Computed values

According to r2SCAN+rVV10, an α-In2Se3-type monolayer of GaInS3 (S-Ga-S-In-S from the bottom) (the polar form is the one with its fourfold metal below, uniform polarization reversal at fixed lattice, starting with the fourfold metal below and sixfold above, s is the path length over all atoms) (remark: not checked against measurements) has a z of the middle anion minus the mean metal z at s = 4.26 Å of -0.44 Å.